Calculated properties

added chlorine atom in amorphous Ta$_{75}$Si$_{25}$, mean over cells, most stable site half filled in equilibrium with ideal Cl2 gas by PBEsol on rescaled r²SCAN geometries (remark: not checked against measurements; a most stable site has a host atom moved to another place, and a lower one may have been missed; the glass itself settled at a site, which makes this unsure; a learned potential made the glass) → log₁₀(p/bar) of the gas at 25 °C 26.1, log₁₀(p/bar) of the gas at 100 °C 22.8, log₁₀(p/bar) of the gas at 400 °C 16.8